Calculations on Ga3Al2As4Sb (space group Cm) with PET-OMat-S (machine-learned potential) yield a Voigt–Reuss–Hill shear modulus of 36.55 GPa, a Young's modulus (Voigt–Reuss–Hill average) of 90.73 GPa, a Poisson's ratio (Hill) of 0.241, an estimated Vickers hardness (empirical correlation) of 5.519 GPa, a vL (polycrystal) of 4.841 km s⁻¹ and a vt (polycrystal) of 2.827 km s⁻¹. Calculations on Ag2CuSbTe4 (space group I-42m) with MACE-MPA-0 (machine-learned potential) yield a Voigt–Reuss–Hill shear modulus of 7.57 GPa, a Young's modulus (Voigt–Reuss–Hill average) of 21.27 GPa, an elastic tensor component C11 of 41.53 GPa, an elastic tensor component C12 of 33.25 GPa, an elastic tensor component C13 of 35.05 GPa and an elastic tensor component C33 of 47.49 GPa. With PET-OMat-S (machine-learned potential), we obtain for BeCu4S5 (space group R3m) a Voigt–Reuss–Hill shear modulus of 20.16 GPa, a Young's modulus (Voigt–Reuss–Hill average) of 56.01 GPa, an elastic tensor component C11 of 110.0 GPa, an elastic tensor component C12 of 64.06 GPa, an elastic tensor component C13 of 69.99 GPa and an elastic tensor component C33 of 134.5 GPa. With PET-OMAD-S (machine-learned potential), we obtain for HgGeS (space group Pmn2_1) a Voigt–Reuss–Hill shear modulus of 10.76 GPa, a Young's modulus (Voigt–Reuss–Hill average) of 28.00 GPa, a Poisson's ratio (Hill) of 0.301, a vL (polycrystal) of 2.242 km s⁻¹, a vt (polycrystal) of 1.197 km s⁻¹ and a Debye characteristic temperature from elastic data of 141.0 K. Calculations on NiReS4 (space group Cmmm) with PET-OMat-S (machine-learned potential) yield a Voigt–Reuss–Hill shear modulus of 22.83 GPa, a Young's modulus (Voigt–Reuss–Hill average) of 64.00 GPa, a Poisson's ratio (Hill) of 0.402, a vL (polycrystal) of 4.832 km s⁻¹, a vt (polycrystal) of 1.958 km s⁻¹ and a Debye characteristic temperature from elastic data of 255.0 K. Calculations on TaMoSi3C5 (space group P3m1) with PET-OMat-S (machine-learned potential) yield a Voigt–Reuss–Hill shear modulus of 69.53 GPa, a Young's modulus (Voigt–Reuss–Hill average) of 186.7 GPa, an elastic tensor component C11 of 336.8 GPa, an elastic tensor component C12 of 96.11 GPa, an elastic tensor component C13 of 127.5 GPa and an elastic tensor component C33 of 415.4 GPa. With rev-vdW-DF2, we obtain for Ge3SSe5 (space group P31m) a Voigt–Reuss–Hill shear modulus of 17.17 GPa, a Young's modulus (Voigt–Reuss–Hill average) of 44.29 GPa, an elastic tensor component C11 of 108.3 GPa, an elastic tensor component C12 of 40.27 GPa, an elastic tensor component C13 of 19.75 GPa and an elastic tensor component C33 of 26.33 GPa. Calculations on CO2 (space group Pa-3) with rev-vdW-DF2 yield a Voigt–Reuss–Hill shear modulus of 4.67 GPa, a Young's modulus (Voigt–Reuss–Hill average) of 12.09 GPa, an elastic tensor component C11 of 14.27 GPa, an elastic tensor component C12 of 7.56 GPa and an elastic tensor component C44 of 5.83 GPa. When it is measured, the Young's modulus is 13.12 GPa (solid, 80 K).